Simulation summary

HSE predicts that Ti4C2AsP (#187) (remark: doubtful: it includes the strain energy of another functional's geometry) has an energy of formation of -1.1 eV per atom.